First-principles data

- aqueous [TiF2(OH)2(H2O)2]/[TiF2(OH)(H2O)3] couple, [TiF2(OH)2(H2O)2] + H⁺ + e⁻ ⇌ [TiF2(OH)(H2O)3]: LC-ωPBE-D3(BJ)/SMD//B3LYP-D4 with no outer waters (remark: the same calculation in ωB97M-V/SMD missed its lab check; the method's mean absolute error on like measurements is 0.44 V) standard reduction potential vs SHE -0.11 V
- W(CO)6 adsorbed on the clean Pt(111) surface, coverage 0.94 per nm², intact: r²SCAN+rVV10 (remark: the program warned about an electronic state; at best metastable, as a reacted form is lower in r2SCAN+rVV10) deformation energy of the surface 0.59 eV, deformation energy of the adsorbate 2.92 eV, interaction energy of the deformed adsorbate and surface -6.30 eV, nonlocal dispersion term of the adsorption energy -0.97 eV
- hydroxylated α-cristobalite SiO2(101) (single silanols, 4.9 OH/nm²), band of the Si-O stretch of OH bonded to Si (mixed with the motion of the slab's own bonds; the lower in wavenumber of 2 such; one mode per cell) at the reacting site before the step O-HfCl3* + H2O2 → O-HfCl2(OOH)* + HCl (earlier: HfCl4 binds at O-H and loses Cl as HCl), 1.6 nm² cell: r²SCAN+rVV10 (remark: such values missed their lab check in r2SCAN+rVV10) harmonic wavenumber 929 cm-1, harmonic wavenumber with D in place of H 908 cm-1
- HfF3 adsorbed on Hf/N-terminated HfN(100): rev-vdW-DF2 zero-point energy change on adsorption 0.04 eV, net Bader charge on the adsorbate -0.62 e, work function change on adsorption (one adsorbate per 1.03 nm²) 1.48 eV, highest harmonic wavenumber of the adsorbate 592 cm-1
- (111)-oriented silicon in which every top surface atom carries one Br atom, etch step (*Si)3SiBr + HCl(g) → (*Si)2SiBrCl + *SiH (HCl breaking the Si-Si back bond), 1.15 nm² cell: r²SCAN+rVV10 (remark: its k-points omit Γ, so the gap may be too wide) highest occupied level of the slab (before the step, relative to vacuum) -5.68 eV, lowest unoccupied level of the slab (before the step, relative to vacuum) -4.40 eV
- near-interfacial V_O in an amorphous Al2O3/SiO2 bilayer, both layers amorphous, 4.7 Å into the amorphous SiO2 from interface 1, at a site bonded to 2 Si, Fermi level at the VBM of amorphous Al2O3, against O2 molecules: r2SCAN (remark: one site in one model; its rebonding leaves an atom further out short of a bond; not checked against measurements) formation energy (charge +2) 2.80 eV
- β-Ga2O3 (space group C2/m), Ir atom occupying a Ga lattice site (Ir_Ga), on the Ga site with 6 O neighbours at a mean 2.00 Å, net spin 2 μB at charge +2 and 1 μB at charge +1: r2SCAN mass-weighted displacement ΔQ between the charge states (+2/+1) 1.31 amu^½ Å, largest displacement of an atom between the charge states (+2/+1) 0.08 Å
- wurtzite GaN with Mg on 16.7% of the cation sites and Hf on 16.7% of the cation sites, (0001) film at 0% biaxial strain, one quasi-random Ga32Mg8Hf8N48 cell: PBEsol (remark: not checked against measurements) longitudinal sound speed along c at open circuit 6.37 km/s
- one Fe adatom at the A step of Co(0001), the step with a square microfacet: transition-state theory on r²SCAN+rVV10 with RPBE's prefactor (remark: this method missed its lab check on barriers) rate per path of hopping along the step's foot (25 °C) 9.1e+09 s⁻¹, rate per path of hopping along the step's foot (100 °C) 2.8e+10 s⁻¹, rate per path of hopping along the step's foot (250 °C) 1e+11 s⁻¹
- TiN(001)/a-Al2O3/TiN(001) stack with 5.2 extra O atoms per nm², O atom (bonded to 4 Al at 1.84 to 2.18 Å; 2.9 Å from the defect's centre; 5.0 Å into the amorphous Al2O3 from the electrode's outer plane) at an O vacancy (2.1 Å into the amorphous Al2O3 from the electrode's outer plane) in a stack: LAK ΔSCF on r²SCAN geometries (remark: atoms' shifts narrowly missed their lab check; one small model of the interface; the stack has a lower, rebuilt form; the shift's zero is unsure by a few tenths of an eV) core-level O 1s binding-energy shift (relative to the mean line 3 to 5.5 Å from the metal in the amorphous Al2O3 without the defect) 1.79 eV
- GaSb (F-43m) with Cd on 1.56% of the Ga sites (2.7×10²⁰ cm⁻³), periodic array of neutral dopants, at the undoped r2SCAN+rVV10 lattice, no spin-orbit coupling: r2SCAN (remark: not checked against measurements) number of free holes per dopant 1
- reaction 2 Ru(Me-amd)2(CO)2(g) + 3 SiH4(g) → Ru2Si3(s) + 4 CH3NCCH2(g) + 2 C2H4(g) + 4 CO(g) + 4 H2(g) + 4 NH3(g), Me-amd: N,N'-dimethylacetamidinate: r²SCAN+rVV10//rev-vdW-DF2 (remark: this method missed its lab check, putting depositions too far uphill) electronic reaction energy 6.76 eV, reaction free energy with each gas at 1 bar (200 °C) -2.90 eV, reaction free energy with each gas at 1 bar (300 °C) -4.77 eV, reaction free energy with each gas at 1 bar (400 °C) -6.63 eV
- gaseous Co(SMe2), name: (dimethyl sulfide)cobalt: ωB97M-V//ωB97X-D3(BJ) (remark: not checked against measurements; a ground state's spin is unsure) adiabatic ionization energy 5.55 eV
- a-Ga-Zn-O (cation ratio Ga:Zn = 1:5), O atom (bonded to 2 Ga and 2 Zn; 2.82 Å from the defect) at an O vacancy with one H 2.8 Å away (charge -1; as H on metal; the missing O was bonded to 1 Ga and 2 Zn; the metals nearest to the vacant site are Zn at 1.5 Å, Ga at 1.6 Å, Zn at 1.9 Å, Zn at 3.2 Å and Zn at 3.5 Å): LAK on r²SCAN geometries (remark: such values missed their lab check; a learned potential made the glass; metals trap two of the electrons, and in HSE06 such forms are almost never as stable as charge +1) quadrupole coupling C_Q of ¹⁷O 3.66 MHz
- ordered Hf0.5Zr0.5O2 (space group Pc), Cr atom occupying a Hf lattice site (Cr_Hf), polar orthorhombic phase, Hf and Zr in alternate (001) planes, charge 0, spin 1, about C1 symmetry, nucleus: Hf with 7 O at 2.03 to 2.40 Å, 3.48 Å from the atom with the most spin: PBEsol on HSE06 geometries net spin on the atom (in its Voronoi cell) 0.001 electrons
- B1 MgO, Pd atom occupying a Mg lattice site (Pd_Mg), net spin 1 μB at charge +1 and 2 μB at charge 0: DD-r²SCAN transition level above valence band (+1/0) 2.90 eV, transition level below conduction band (+1/0) 5.72 eV